Calculated properties

HLE17 predicts that rhombohedral In2S2Te in R3m, no. 160 has a DOS within ~0.2 eV of EF of 0.245 states/eV per atom.

HSE06@PBE predicts that rhombohedral thallium arsenic selenide (Tl3AsSe3) in R3m, no. 160 (under uniaxial strain of +2.25% in the [1-100] direction) has a calculated direct gap Eg,dir of 1.027 eV. As measured, unstrained Tl3AsSe3 (R3m) has a band gap of 1.3 eV.